hexagonal Y3CuSnS7 in P63, #173, +2% (0001) biaxial strain
functional: PBEsol
strain energy: 3.570 meV atom⁻¹
half-trace of the in-plane stress tensor (compression negative): 1.386 GPa